Computed values

[WC] GeSi2 [P-3m1], (0001)-plane biaxial strain: -1.5%: mean atomic volume = 20.5 Å³ per atom
[mBJ] Tl2NbIO6 [R3m]: harmonic mean of the directional hole effective masses = 1.006 mₑ
[PBEsol] L12 TiCo3 (remark: doubtful: the run may have ended in a false, metastable or unconverged electronic or spin state): total magnetic moment per atom = 0.60 μB per atom
[PBEsol] Y2ZnIn3 [Cm]: min. optical phonon freq. at Γ (imag. as negative) = 24.87 cm^-1
[LDA+U] CdSnSeO6 [P312]: me* = 0.24 mₑ
[r2SCAN+D3(BJ)-ATM] ordered Mg0.5Zn0.5Te [Pmc21]: computed minimum direct band gap = 2.214 eV
[WC] NaTaSe2 [P-6m2]: enthalpy of formation = -0.95 eV per atom
[PBEsol] Cs2SiS3 [C2/m]: mean atomic volume = 32.4 Å³ per atom